Formula, Symmetry, Case, Method, Remark, Formation energy [eV]
Ga12PdY4, "Im-3m, no. 229", "neutral Ga_Y, relative to the pure elements, supercell of 34 atoms", hybrid DFT (HSE06), doubtful: it includes the strain energy of another functional's geometry, 3.64
zinc monoxide (ZnO), "R3m, no. 160", "neutral H_i, supercell of 32 atoms, under oxygen-rich conditions", r2SCAN+D3(BJ)-ATM, doubtful: it includes the strain energy of another functional's geometry, 1.51
Sr5Sn3, Fmmm, "neutral Sr vacancy (5-fold site), 32-atom cell, Sn-rich", hybrid DFT (HSE06), doubtful: it includes the strain energy of another functional's geometry, 1.48
Al3Au8La3, "P-1, no. 2", "neutral V_Au (site 3 of 4), relative to the pure elements, supercell of 28 atoms", PET-MAD-S 1.6 (machine-learned potential), -, 1.53
D019 YMg3, -, "neutral Mg_i, supercell of 24 atoms, under yttrium-rich conditions", DFT (LDA), doubtful: it includes the strain energy of another functional's geometry, 1.13
Hf4AlC2Se, P-6m2, "neutral Se vacancy, 32-atom cell, from the pure elements", vdW-DF-cx, doubtful: it includes the strain energy of another functional's geometry, 3.89
Ga6Ni4Ba, "P-6m2, no. 187", "neutral H_i, relative to the pure elements, supercell of 33 atoms", r2SCAN+rVV10, doubtful: a label or description may not fit the structure that was computed, 0.03
Pb2CdSSe2, I4mm, "neutral Pb interstitial, 30-atom cell, from the pure elements", hybrid DFT (HSE06), doubtful: it includes the strain energy of another functional's geometry, 3.19
Ag3Ba5, "Fmmm, no. 69", "neutral V_Ag (site 1 of 3), supercell of 32 atoms, under barium-rich conditions", DFT (r2SCAN), -, 0.33
Al7Ag4Ca3, "P-1, no. 2", "neutral V_Ag (6-fold site), relative to the pure elements, supercell of 28 atoms", r2SCAN+D3(BJ), -, 1.14
Ni5Cr3, "Cmmm, no. 65", "neutral V_Cr (next to 4 Cr and 8 Ni), supercell of 32 atoms, under nickel-rich conditions", PET-OMat-S (machine-learned potential), -, 1.64
Ta5As2P3, "P-6m2, no. 187", "neutral V_Ta (site 3 of 3), relative to the pure elements, supercell of 30 atoms", rev-vdW-DF2, doubtful: it includes the strain energy of another functional's geometry, 4.23
MoNb14Ta, "P4/mmm, no. 123", "neutral V_Nb (site 3 of 5), relative to the pure elements, supercell of 32 atoms", SevenNet-0 (machine-learned potential), -, 2.81
GaIn6P5As2, "Cm, no. 8", "neutral As_P (site 4 of 5), relative to the pure elements, supercell of 42 atoms", PET-OMAD-S+D3(BJ) (machine-learned potential), -, 0.13
SnSi13, "I-4m2, no. 119", "neutral V_Si (site 3 of 7), supercell of 28 atoms, under tin-rich conditions", DFT (r2SCAN), -, 3.51
ZnCaBaSe3, "Cmcm, no. 63", "neutral V_Ba, relative to the pure elements, supercell of 36 atoms", hybrid DFT (HSE06), doubtful: it includes the strain energy of another functional's geometry, 7.65